{"formula": "orthorhombic Lu2OsCF2", "sg": "No. 71", "xc": "r²SCAN+rVV10", "magnetic moment [μB/atom]": 0.00}
{"formula": "rhombohedral NaSn2(AsO4)3", "sg": "No. 167", "xc": "r²SCAN+rVV10", "magnetic moment [μB/atom]": 0.00}
{"formula": "monoclinic TiO(SO4)", "sg": "No. 9", "xc": "r2SCAN", "magnetic moment [μB/atom]": 0.00}
{"formula": "Zn2SeIBr", "sg": "P42mc", "xc": "HSE06+D3", "magnetic moment [μB/atom]": 0.00}
{"formula": "trigonal Pd3Bi2Te2", "sg": "No. 164", "xc": "r2SCAN", "magnetic moment [μB/atom]": 0.00}
{"formula": "monoclinic AsSCl", "sg": "No. 14", "xc": "HSE06+D3", "magnetic moment [μB/atom]": 0.00}
{"formula": "cubic Li2ThCd", "sg": "No. 225", "xc": "r2SCAN", "magnetic moment [μB/atom]": 0.00}
{"formula": "monoclinic NbNBr2", "sg": "No. 11", "xc": "r²SCAN+D4", "magnetic moment [μB/atom]": 0.00}
{"formula": "Zr5Si3S", "sg": "P63/mcm", "xc": "r2SCAN", "magnetic moment [μB/atom]": 0.00}
{"formula": "triclinic ordered Na1.5Li0.5WO4", "sg": "No. 1", "xc": "r²SCAN+rVV10", "magnetic moment [μB/atom]": 0.00}
{"formula": "orthorhombic CsNi2Se2", "sg": "No. 65", "xc": "r2SCAN", "magnetic moment [μB/atom]": 0.00}
{"formula": "orthorhombic Li2BeF4", "sg": "No. 70", "xc": "r²SCAN+rVV10", "magnetic moment [μB/atom]": 0.00}